Computed values

When a C atom (bonded to 2 H, N and C; one of 2 alike) of intact adsorbed trimethyl(pyrrolidino)silane on hydroxylated monoclinic HfO2(-111), with 2.3 terminal OH and 2.3 bridging OH per nm² (coverage 0.76 per nm²) is calculated with PBEsol ΔSCF on r2SCAN+rVV10 geometries (remark: its lab check passed, but had no case like this), the BE(C 1s) relative to E_vac of the surface prior to adsorption (single-line experimental calibration) is 290.64 eV.
We ran RPBE on Zr at the Σ5 (210)[001] symmetric tilt grain boundary in fcc Cu (one solute atom per 0.86 nm²) (remark: only its sign in r2SCAN was checked against measurements) and found that its change in ideal work of separation per segregant atom, Rice-Wang thermodynamic model, segregant at its most favourable site on either fracture surface (negative if embrittling) is 0.78 eV.
We ran rev-vdW-DF2 on the loss of one H atom from adsorbed NH2NH to the W(110) surface, leaving NH2N* and H* (remark: not checked against measurements) and found that its ΔEr (each adsorbed species calculated separately) is -0.66 eV.
We ran rev-vdW-DF2 on the decomposition of adsorbed SiHOC(CH3)(CHC(CH3)(O)) to adsorbed acetylacetonate and adsorbed SiH on the silicon-terminated (111) surface of CoSi2 (acac: acetylacetonate) (remark: this method missed its lab check; the barrier may be too low, as DFT didn't follow the whole path) and found that its ETS − EIS, with the adsorbed reactant as initial state is 1.16 eV.